{"formula": "cadmium telluride (CdTe)", "case": "bromine incorporated on the tellurium sublattice (Br_Te), charge +1, atom: Te with 4 Cd at 2.80 to 2.86 Å, 4.6 Å from the defect", "xc": "r2SCAN ΔSCF", "remark": "such values missed their lab check, which had only other elements", "Te 3d core-level shift relative to the perfect crystal [eV]": 0.31, "initial-state contribution to the Te 3d core-level shift relative to the perfect crystal [eV]": 0.31, "final-state contribution to the Te 3d core-level shift relative to the perfect crystal [eV]": 0.00}